Task: estimate the rVV10 result for TlOsOCl4 (space group #12).
Answer: lowest optical phonon at the zone centre (negative if imaginary) 40.26 cm⁻¹

Task: estimate the DFT-PBEsol result for intermetallic Mg3PtCu2 (space group #123).
Answer: lowest optical phonon at the zone centre (negative if imaginary) 90.94 cm⁻¹

Task: estimate the DFT-r2SCAN result for NaCu4P3 (sodium copper phosphide) (space group #166).
Answer: lowest optical phonon at the zone centre (negative if imaginary) 68.88 cm⁻¹

Task: estimate the DFT-r2SCAN result for Ru5Ge (ruthenium germanide) (space group #164) (at the lattice parameters of Fe5Ge).
Answer: lowest optical phonon at the zone centre (negative if imaginary) -122.8 cm⁻¹